DFT results

At the DFT (PBEsol) level, merenskyite (palladium ditelluride) (remark: without LO-TO splitting) shows a maximum zone-center phonon frequency (no LO-TO splitting) of 185 1/cm.
According to SevenNet-0 (machine-learned potential), rock-salt TiN (Fm-3m) (-3.6% uniaxial strain along [110]) (remark: without LO-TO splitting) has a maximum zone-center phonon frequency (no LO-TO splitting) of 545 1/cm.
At the PET-OMat-S (machine-learned potential) level, TaNbN2 (P-6m2, #187) (remark: without LO-TO splitting) shows a maximum zone-center phonon frequency (no LO-TO splitting) of 624 1/cm.
At the PET-OMAD-S (machine-learned potential) level, CuAu-ordered GaAlN2 (remark: without LO-TO splitting) shows a maximum zone-center phonon frequency (no LO-TO splitting) of 679 1/cm.